Simulation summary

PBE run on RhSn4 [Fd-3m] finished: mass per unit volume = 7.59 g/cm^3, energy relative to competing phases = 71 meV per atom, atomisation energy per atom = 3.87 eV per atom, total DOS at the Fermi energy = 0.50 per eV per atom
r²SCAN run on Ag1 La2 O4 [Cmce] finished: mass per unit volume = 6.88 g/cm^3, energy relative to competing phases = -13 meV per atom, atomisation energy per atom = 5.89 eV per atom, total DOS at the Fermi energy = 0.11 per eV per atom